DFT results

YSc4N5(110) [I4/mmm, #139], thickness t = 9.1 Å by PBEsol => work function φ 3.31 eV
TiSi [Cmmm], (010) surface, 4.1 Å film by r²SCAN => work function φ 3.63 eV